Computed values

Within transition-state theory with Eckart tunneling on ωB97M-V//ωB97X-D3(BJ), the gas-phase ligand exchange SnH(CH3)3 + SiH4 → SnH2(CH3)2 + SiH3CH3 (remark: not checked against measurements) is found to have a log10 P_rxn (per collision, T = 100 °C, high-pressure limit) of -40.3, a log10 P_rxn (per collision, T = 200 °C, high-pressure limit) of -32.7, a log10 P_rxn (per collision, T = 300 °C, high-pressure limit) of -27.6 and a log10 P_rxn (per collision, T = 400 °C, high-pressure limit) of -24.1. the gas-phase protolysis Ti(CH3)2Cp2 + HCl → Ti(CH3)2CpCl + CpH was studied in transition-state theory with Eckart tunneling on ωB97M-V//ωB97X-D3(BJ) (remark: this method missed its lab check on rates; a lower saddle may exist), where its log10 P_rxn (per collision, T = 100 °C, high-pressure limit) equals -23.4, its log10 P_rxn (per collision, T = 200 °C, high-pressure limit) equals -19.3, its log10 P_rxn (per collision, T = 300 °C, high-pressure limit) equals -16.6 and its log10 P_rxn (per collision, T = 400 °C, high-pressure limit) equals -14.7. Within transition-state theory with Eckart tunneling on ωB97M-V//ωB97X-D3(BJ), the ligand redistribution RhCl3(g) + Si2H6(g) → RhHCl2(g) + SiH3SiH2Cl(g) (remark: not checked against measurements; in ωB97M-V at 300 °C it's limited by collisions, so only an upper bound; a ground state's spin is unsure; needs a change of spin, so may be far slower; overstated, as the saddle lies below the reactants; a path in another spin may be far faster) is found to have a log_10(reactive collisions/total collisions) at 100 °C for the triplet path in the high-P limit of 0.0, a log_10(reactive collisions/total collisions) at 200 °C for the triplet path in the high-P limit of 0.0, a log_10(reactive collisions/total collisions) at 300 °C for the triplet path in the high-P limit of -0.1 and a log_10(reactive collisions/total collisions) at 400 °C for the triplet path in the high-P limit of -0.4. Within transition-state theory with Eckart tunneling on ωB97M-V//ωB97X-D3(BJ), the gas-phase silylation SiF4 + SiH2Cl2 → SiHCl2SiF3 + HF (remark: not checked against measurements) is found to have a log10 P_rxn (per collision, T = 100 °C, high-pressure limit) of -46.6, a log10 P_rxn (per collision, T = 200 °C, high-pressure limit) of -37.7, a log10 P_rxn (per collision, T = 300 °C, high-pressure limit) of -31.9 and a log10 P_rxn (per collision, T = 400 °C, high-pressure limit) of -27.7. the gas-phase abstraction by CH3 from Rh(EtCp)(CO)2 giving Rh(cyclo[C(CHCH3)CHCHCHCH])(CO)2 and CH4 was studied in transition-state theory with Eckart tunneling on ωB97M-V//ωB97X-D3(BJ) (remark: not checked against measurements), where its log10 P_rxn (per collision, T = 100 °C, high-pressure limit) equals -8.8, its log10 P_rxn (per collision, T = 200 °C, high-pressure limit) equals -8.0, its log10 P_rxn (per collision, T = 300 °C, high-pressure limit) equals -7.3 and its log10 P_rxn (per collision, T = 400 °C, high-pressure limit) equals -6.8. Within transition-state theory with Eckart tunneling on ωB97M-V//ωB97X-D3(BJ), the ligand redistribution SiCl2(CH2CH3)2(g) + Zn(C2H5)2(g) → SiCl(CH2CH3)3(g) + Zn(C2H5)Cl(g) (remark: not checked against measurements) is found to have a log10 P_rxn (per collision, T = 100 °C, high-pressure limit) of -22.6, a log10 P_rxn (per collision, T = 200 °C, high-pressure limit) of -19.3, a log10 P_rxn (per collision, T = 300 °C, high-pressure limit) of -17.1 and a log10 P_rxn (per collision, T = 400 °C, high-pressure limit) of -15.5. the formation of Ta(CH3O)4(HCHO) and NH3 from Ta(CH3O)5 and NH2 via gas-phase abstraction was studied in transition-state theory with Eckart tunneling on ωB97M-V//ωB97X-D3(BJ) (remark: not checked against measurements; overstated, as the saddle lies below the reactants), where its log10 P_rxn (per collision, T = 100 °C, high-pressure limit) equals -1.8, its log10 P_rxn (per collision, T = 200 °C, high-pressure limit) equals -2.5, its log10 P_rxn (per collision, T = 300 °C, high-pressure limit) equals -2.9 and its log10 P_rxn (per collision, T = 400 °C, high-pressure limit) equals -3.1. Within transition-state theory with Eckart tunneling on ωB97M-V//ωB97X-D3(BJ), the gas-phase abstraction Al(CH3CH(CH3)O)(CH3)2 + Br → Al(CH3CH(CH3)O)(CH2)(CH3) + HBr (remark: the pair may be trapped as a complex) is found to have a log10 P_rxn (per collision, T = 100 °C, high-pressure limit) of -8.6, a log10 P_rxn (per collision, T = 200 °C, high-pressure limit) of -7.4, a log10 P_rxn (per collision, T = 300 °C, high-pressure limit) of -6.5 and a log10 P_rxn (per collision, T = 400 °C, high-pressure limit) of -5.9. the ligand redistribution RuOF4(g) + SiH(CH3)3(g) → RuH(O)F3(g) + SiF(CH3)3(g) was studied in transition-state theory with Eckart tunneling on ωB97M-V//ωB97X-D3(BJ) (remark: not checked against measurements; a lower saddle may exist), where its log10 P_rxn (per collision, T = 100 °C, high-pressure limit) equals -8.3, its log10 P_rxn (per collision, T = 200 °C, high-pressure limit) equals -7.7, its log10 P_rxn (per collision, T = 300 °C, high-pressure limit) equals -7.3 and its log10 P_rxn (per collision, T = 400 °C, high-pressure limit) equals -7.0. Within transition-state theory with Eckart tunneling on ωB97M-V//ωB97X-D3(BJ), the gas-phase silylation NbH3Cp2 + Si2H6 → NbH2(SiH3)Cp2 + SiH4 (remark: not checked against measurements) is found to have a log10 P_rxn (per collision, T = 100 °C, high-pressure limit) of -32.8, a log10 P_rxn (per collision, T = 200 °C, high-pressure limit) of -27.0, a log10 P_rxn (per collision, T = 300 °C, high-pressure limit) of -23.2 and a log10 P_rxn (per collision, T = 400 °C, high-pressure limit) of -20.5. the vapor-phase conversion of ReCl5 to Re(N(CH3)2)Cl4 by protonolysis with HN(CH3)2 (byproduct HCl) was studied in transition-state theory with Eckart tunneling on ωB97M-V//ωB97X-D3(BJ) (remark: this method missed its lab check on rates; strong spin-orbit coupling is left out), where its log10 P_rxn (per collision, T = 100 °C, high-pressure limit) equals -6.7, its log10 P_rxn (per collision, T = 200 °C, high-pressure limit) equals -6.4, its log10 P_rxn (per collision, T = 300 °C, high-pressure limit) equals -6.1 and its log10 P_rxn (per collision, T = 400 °C, high-pressure limit) equals -5.9. the gas-phase proton-transfer reaction Pt(OH)F5 + H2O → Pt(OH)2F4 + HF was studied in transition-state theory with Eckart tunneling on ωB97M-V//ωB97X-D3(BJ) (remark: this method missed its lab check on rates; strong spin-orbit coupling is left out), where its log10 P_rxn (per collision, T = 100 °C, high-pressure limit) equals -6.3, its log10 P_rxn (per collision, T = 200 °C, high-pressure limit) equals -5.7, its log10 P_rxn (per collision, T = 300 °C, high-pressure limit) equals -5.3 and its log10 P_rxn (per collision, T = 400 °C, high-pressure limit) equals -5.0. Within transition-state theory with Eckart tunneling on ωB97M-V//ωB97X-D3(BJ), the ligand redistribution SiH2I2(g) + SiH(CH3)3(g) → SiH3I(g) + SiI(CH3)3(g) (remark: not checked against measurements; part of the path wasn't followed, so the barrier may be higher) is found to have a log10 P_rxn (per collision, T = 100 °C, high-pressure limit) of -24.1, a log10 P_rxn (per collision, T = 200 °C, high-pressure limit) of -20.1, a log10 P_rxn (per collision, T = 300 °C, high-pressure limit) of -17.5 and a log10 P_rxn (per collision, T = 400 °C, high-pressure limit) of -15.6. the gas-phase proton-transfer reaction CrO2Cl2 + H2O2 → CrO2(OOH)Cl + HCl was studied in transition-state theory with Eckart tunneling on ωB97M-V//ωB97X-D3(BJ) (remark: this method missed its lab check on rates), where its log10 P_rxn (per collision, T = 100 °C, high-pressure limit) equals -16.0, its log10 P_rxn (per collision, T = 200 °C, high-pressure limit) equals -13.8, its log10 P_rxn (per collision, T = 300 °C, high-pressure limit) equals -12.4 and its log10 P_rxn (per collision, T = 400 °C, high-pressure limit) equals -11.3. the gas-phase ligand exchange Ir(EtCp)(CO)2 + AlH3 → IrH(CO)2 + AlH2(EtCp) was studied in transition-state theory with Eckart tunneling on ωB97M-V//ωB97X-D3(BJ) (remark: not checked against measurements; in ωB97M-V at 300 °C it's limited by the products' separation, so only an upper bound; one step's saddle wasn't found in DFT), where its log10 P_rxn (per collision, T = 100 °C, high-pressure limit) equals -14.2, its log10 P_rxn (per collision, T = 200 °C, high-pressure limit) equals -10.7, its log10 P_rxn (per collision, T = 300 °C, high-pressure limit) equals -8.6 and its log10 P_rxn (per collision, T = 400 °C, high-pressure limit) equals -7.6. Within transition-state theory with Eckart tunneling on ωB97M-V//ωB97X-D3(BJ), the ligand redistribution Ti(C2H5)Cl3(g) + Zn(C2H5)2(g) → Ti(C2H5)2Cl2(g) + Zn(C2H5)Cl(g) (remark: not checked against measurements; a lower saddle may exist; overstated, as the saddle lies below the reactants) is found to have a log10 P_rxn (per collision, T = 100 °C, high-pressure limit) of -8.0, a log10 P_rxn (per collision, T = 200 °C, high-pressure limit) of -7.9, a log10 P_rxn (per collision, T = 300 °C, high-pressure limit) of -7.8 and a log10 P_rxn (per collision, T = 400 °C, high-pressure limit) of -7.7.